DFT results

## MgZn4O5 (R3m), at 5 GPa
r²SCAN results
electron effective mass m*: 0.23 m0

## Os2B3C (Pmn21), at 8 GPa
MACE-MPA-0 (machine-learned potential) results
atomic volume: 8.7 Å^3/atom